First-principles data

GeSi2N4 in Pm, neutral N vacancy (V_N) (site 8 of 8), 28-atom cell by PBE → mean radial displacement of the defect's first coordination shell (positive outward) -0.011 Å, maximum host-atom displacement 0.046 Å
TiCrCl6, sheet by LDA → maximum spin magnetic moment on a single atom 3.287 μB
HfPtSi in Pnma, neutral Pt-on-Si antisite defect (Pt_Si), 24-atom cell by PBE → mean radial displacement of the defect's first coordination shell (positive outward) 0.046 Å, maximum host-atom displacement 0.205 Å
HfTiB4 in Immm by PBE → bulk modulus B0 250 GPa